Calculated properties

Task: estimate the SOGGA result for tetragonal SnNa2MgS4 (P-42m, no. 111).
Answer: average volume per atom 26 Å^3/atom